clean AlN(000-1) surface with aluminum adatoms in a (2×2) arrangement, reaction HCl(g) → Cl* + H* (dissociative adsorption; Cl goes to the Al adatom and H to the N rest atom) at an adatom and the nearest rest atom (bare Al and bare N), 1.00 nm² supercell by r²SCAN+rVV10 -> d(Cl-Al) of the new bond, product 2.11 Å, d(H-N) of the new bond, product 1.02 Å
surface-fluorinated α-Al2O3(0001), 10.2 F nm⁻², ligand transfer F* + TiCl4 → Cl* + TiFCl3, which hands Cl to a top Al atom (originally bonded to 2 O and 2 F; already with 1 Cl in place of as many F), 1.37 nm² supercell by r²SCAN+rVV10 (remark: the starting surface has a lower form) -> bond length of the newly formed Cl–Al bond in the product state 2.23 Å